Computed values

Q: What does optB88-vdW//rev-vdW-DF2 give for the reaction Al(CH3CH(CH2)CH3)3Cl* + NiCl* → Al(CH3CH(CH2)CH3)2Cl* + Ni(CH3CH(CH2)CH3)Cl* on Al/Ni-terminated NiAl(110) (remark: the same calculation in rev-vdW-DF2 missed its lab check; only an estimate, as no saddle converged)?
A: The activation barrier from reactants adsorbed at infinite separation is 0.28 eV.

Task: estimate the optB88-vdW//rev-vdW-DF2 result for the surface step Al(CH3)2* + TiCl4* → Al(CH3)2Cl* + TiCl3* on the aluminum-terminated (110) face of Al3Ti (remark: the same calculation in rev-vdW-DF2 missed its lab check; further bonds break past the saddle).
Answer: activation barrier from reactants adsorbed at infinite separation 0.50 eV

Task: estimate the rev-vdW-DF2 result for the reaction CH3C(C)CHC(CH)CH3* + O* → CH3C(C)CHC(C)CH3* + OH* on the Ru(0001) surface (remark: this method missed its lab check).
Answer: activation barrier from reactants adsorbed at infinite separation 1.40 eV

Task: estimate the optB88-vdW//rev-vdW-DF2 result for the reaction Ir(acac)(CO)2* + O* → Ir(CH3C(O)CC(CH3)O)(CO)2* + OH* on Ir(111) precovered with 5.0 O per nm² (1.61 nm² cell, acac: acetylacetonate) (remark: the same calculation in rev-vdW-DF2 missed its lab check on clean surfaces' barriers).
Answer: activation barrier from reactants adsorbed at infinite separation 1.89 eV

Q: What does optB88-vdW//rev-vdW-DF2 give for the reaction CHCHCHCCHC* + O* → CCHCHCCHC* + OH* on Rh(111) (remark: the same calculation in rev-vdW-DF2 missed its lab check)?
A: The activation barrier from reactants adsorbed at infinite separation is 1.40 eV.

Task: estimate the r2SCAN+rVV10//rev-vdW-DF2 result for the reaction SiH4* + Br* → SiH3* + HBr* on Si-terminated TiSi(210) (axes b < c < a) (remark: the same calculation in rev-vdW-DF2 missed its lab check; only an estimate, as no saddle converged).
Answer: activation barrier from reactants adsorbed at infinite separation 1.53 eV

Task: estimate the rev-vdW-DF2 result for cyclo[C(CCH)CHCHCHCHCH](ads) + O(ads) → cyclo[C(CCH)CCHCHCHCH](ads) + OH(ads) on Mo(110) (remark: this method missed its lab check).
Answer: activation barrier from reactants adsorbed at infinite separation 1.75 eV

Q: What does rev-vdW-DF2 give for the reaction Co(tmeda)Cl2* + AlH(CH3)2* → Co(tmeda)Cl* + AlH(CH3)2Cl* on Al/Co-terminated CoAl(110) (tmeda: tetramethylethylenediamine) (remark: this method missed its lab check; only an estimate, as no saddle converged; further bonds break past the saddle)?
A: The activation barrier from reactants adsorbed at infinite separation is 0.23 eV.

Task: estimate the r2SCAN+rVV10//rev-vdW-DF2 result for the surface step Ta(CH3)3Cl2* + SiCl3* → Ta(CH3)3Cl* + SiCl4* on the silicon-terminated (10-12) face of TaSi2 (remark: the same calculation in rev-vdW-DF2 missed its lab check).
Answer: activation barrier from reactants adsorbed at infinite separation 1.69 eV

Task: estimate the RPBE//rev-vdW-DF2 result for the reaction Al(CH3CH(CH2)CH3)2* + Ti(N(CH3)2)2Cl2* → Al(CH3CH(CH2)CH3)2Cl* + Ti(N(CH3)2)2Cl* on Al-terminated γ-TiAl(110).
Answer: activation barrier from reactants adsorbed at infinite separation 0.64 eV

Q: What does RPBE//rev-vdW-DF2 give for the reaction Co(iPr-amd)* + H* → Co* + HiPr-amd* on Si-terminated CoSi2(111) (HiPr-amd: N,N'-diisopropylacetamidine, iPr-amd: N,N'-diisopropylacetamidinate) (remark: the saddle is only one stage's, and another may be higher; DFT didn't follow the whole path)?
A: The activation barrier from reactants adsorbed at infinite separation is 1.04 eV.

Task: estimate the r2SCAN+rVV10//rev-vdW-DF2 result for the reaction Ir(Me-amd)* + H* → Ir* + HMe-amd* on Si-terminated IrSi(011) (axes b < a < c) (HMe-amd: N,N'-dimethylacetamidine, Me-amd: N,N'-dimethylacetamidinate) (remark: the same calculation in rev-vdW-DF2 missed its lab check; the saddle is only one stage's, and another may be higher; a lower minimum lies just before the saddle; DFT didn't follow the whole path).
Answer: activation barrier from reactants adsorbed at infinite separation 1.28 eV

Task: estimate the r2SCAN+rVV10//rev-vdW-DF2 result for the reaction Co(iPr-amd)2* + O* → Co(iPr-amd)* + CH3CH(CH3)NC(CH3)(O)NCH(CH3)CH3* on Co(0001) (iPr-amd: N,N'-diisopropylacetamidinate) (remark: the same calculation in rev-vdW-DF2 missed its lab check; its magnetic state may differ from rev-vdW-DF2's; the barrier may be far too high, as the path may not begin at the reactant's lowest pose; only an estimate, as no saddle converged).
Answer: activation barrier from reactants adsorbed at infinite separation 2.88 eV

Task: estimate the optB88-vdW//rev-vdW-DF2 result for the reaction Al(CH3CH(CH2)CH3)3Br* + ScBr2* → Al(CH3CH(CH2)CH3)2Br* + Sc(CH3CH(CH2)CH3)Br2* on Al/Sc-terminated Al3Sc(111) (remark: the same calculation in rev-vdW-DF2 missed its lab check; the saddle is only one stage's, and another may be higher; DFT didn't follow the whole path).
Answer: activation barrier from reactants adsorbed at infinite separation 0.58 eV

Task: estimate the optB88-vdW//rev-vdW-DF2 result for the reaction Al(CH3)2* + CuCl* → Al(CH3)2Cl* + Cu* on Cu(111) (remark: the same calculation in rev-vdW-DF2 missed its lab check; the path may rise further; a lower minimum lies just before the saddle; only an estimate, as no saddle converged; the top lies below the separated reactants or products).
Answer: activation barrier from reactants adsorbed at infinite separation -0.07 eV

Task: estimate the rev-vdW-DF2 result for the surface step Si2H6* + I* ⟶ SiH3SiH2* + HI* on Mo3Si(110) terminated by Si (remark: this method missed its lab check; an adsorbate has partly split).
Answer: activation barrier from reactants adsorbed at infinite separation 1.49 eV

Task: estimate the optB88-vdW//rev-vdW-DF2 result for the AlI2* + CuCl* → AlClI2* + Cu* step on the (001) surface of θ-CuAl2 with Al termination (remark: the same calculation in rev-vdW-DF2 missed its lab check).
Answer: activation barrier from reactants adsorbed at infinite separation 0.29 eV

Task: estimate the RPBE//rev-vdW-DF2 result for the reaction MoCl4* + SiI3* → MoCl3* + SiClI3* on the Si-terminated tetragonal MoSi2(112) surface (remark: the surface itself rearranges; further bonds break past the saddle).
Answer: activation barrier from reactants adsorbed at infinite separation 0.65 eV

Q: What does RPBE//rev-vdW-DF2 give for the reaction CH3N(CH2)CH2CN(CH3)CH3* + O* → CH3N(CH)CH2CN(CH3)CH3* + OH* on the Ni(111) surface?
A: The activation barrier from reactants adsorbed at infinite separation is 1.46 eV.

Q: What does r2SCAN+rVV10//rev-vdW-DF2 give for the Ti(CH3)Cl3 + H → TiCl3 + CH4 reaction with all species adsorbed on N/Ti-terminated TiN(100) (remark: the same calculation in rev-vdW-DF2 missed its lab check)?
A: The activation barrier from reactants adsorbed at infinite separation is 0.62 eV.

Task: estimate the RPBE//rev-vdW-DF2 result for the reaction Si3H8* + Cl* → SiH3SiH2SiH2* + HCl* on Si-terminated ZrSi2(021) (axes c < a < b) (remark: a pose with a barely broken bond is lower; a lower minimum lies just before the saddle; probably too high; only an estimate, as no saddle converged; further bonds break past the saddle).
Answer: activation barrier from reactants adsorbed at infinite separation 0.81 eV

Task: estimate the rev-vdW-DF2 result for the surface step TaF5* + AlH3* → AlH3F* + TaF4* on the aluminum-terminated (110) face of Al3Ta (remark: this method missed its lab check).
Answer: activation barrier from reactants adsorbed at infinite separation 0.41 eV

Q: What does RPBE//rev-vdW-DF2 give for the surface step NH3* + O* ⟶ NH2* + OH* on NbSi2(10-12) terminated by Si (remark: the surface itself rearranges; the barrier may be too low, as DFT didn't follow the whole path)?
A: The activation barrier from reactants adsorbed at infinite separation is 0.70 eV.

Task: estimate the optB88-vdW//rev-vdW-DF2 result for the reaction WBr5* + SiH3* → WBr4* + SiH3Br* on Si-terminated tetragonal WSi2(112) (remark: the same calculation in rev-vdW-DF2 missed its lab check; further bonds break past the saddle; the top lies below the separated reactants or products).
Answer: activation barrier from reactants adsorbed at infinite separation 0.27 eV

Q: What does optB88-vdW//rev-vdW-DF2 give for the reaction CH3C(CH2)CH3* + O* → CH3C(CH2)CH2* + OH* on the W(110) surface (remark: the same calculation in rev-vdW-DF2 missed its lab check)?
A: The activation barrier from reactants adsorbed at infinite separation is 1.42 eV.

Task: estimate the rev-vdW-DF2 result for the surface reaction IrCl(CO)3(ads) + AlI3(ads) → Ir(CO)3(ads) + AlClI3(ads) on Al/Ir-terminated IrAl(110) (remark: this method missed its lab check; the barrier may be far too high, as the path may not begin at the reactant's lowest pose; only an estimate, as no saddle converged).
Answer: activation barrier from reactants adsorbed at infinite separation 0.73 eV

Task: estimate the rev-vdW-DF2 result for the surface reaction TaNI3(ads) + H(ads) → TaNI2(ads) + HI(ads) on N-terminated ε-TaN(10-11) (remark: this method missed its lab check; the barrier may be too low, as DFT didn't follow the whole path; the saddle is mainly another motion than the bond's breaking).
Answer: activation barrier from reactants adsorbed at infinite separation 2.62 eV

Task: estimate the rev-vdW-DF2 result for the reaction Ni(dmap)2* + H* → Ni(dmap)* + Hdmap* on Si-terminated NiSi2(111) (Hdmap: 1-dimethylamino-2-propanol, dmap: 1-dimethylamino-2-propoxide) (remark: this method missed its lab check; the path may rise further; only an estimate, as no saddle converged).
Answer: activation barrier from reactants adsorbed at infinite separation 1.36 eV

Q: What does optB88-vdW//rev-vdW-DF2 give for the reaction MoCl2* + H* → MoCl* + HCl* on Si-terminated Mo5Si3(110) (remark: the same calculation in rev-vdW-DF2 missed its lab check; only an estimate, as no saddle converged)?
A: The activation barrier from reactants adsorbed at infinite separation is 2.14 eV.